1. Nb4Ga2C (Fd-3m, no. 227): r2SCAN permittivity at 633 nm (ε1) -0.26, permittivity at 633 nm (ε2) 24
2. ZrCo4Cu (F-43m, no. 216): r2SCAN nearest neighbours (Co–Co) 2.38 Å, nearest neighbours (Co–Cu) 2.79 Å, nearest neighbours (Zr–Co) 2.79 Å
3. RbAlCrF6 (Imma, no. 74): r2SCAN+U volume 14.3 Å³/atom
4. W2MoS6 (P-6m2, no. 187): r2SCAN r2SCAN gap without the coupling 1.05 eV
5. BaPdH4 (Cmcm, no. 63): r2SCAN plasma frequency 3.66 eV, rms Fermi velocity 5.10 ×10⁵ m/s, resistivity times mean free path 20.8 ×10⁻¹⁶ Ω m², lowest plasma frequency 2.08 eV, highest plasma frequency 5.01 eV, resistivity times mean free path along best axis 14.2 ×10⁻¹⁶ Ω m²
6. CuTiO3 (copper titanate) (P-1, no. 2): r2SCAN elastic constant (C24) 44.2 GPa, elastic constant (C25) -7.3 GPa, elastic constant (C26) 31.2 GPa, elastic constant (C34) 59.8 GPa, elastic constant (C35) -36.0 GPa, elastic constant (C36) 26.1 GPa
7. SrSb2 (Cmm2, no. 35): r2SCAN+rVV10 states at the Fermi level 0.21 per eV per atom
8. SrAu3Al4 (P4/mmm): r2SCAN elastic constant (C11) 147 GPa, elastic constant (C12) 45.6 GPa, elastic constant (C13) 73.7 GPa, elastic constant (C33) 132 GPa, elastic constant (C44) 41.5 GPa, elastic constant (C66) 28.1 GPa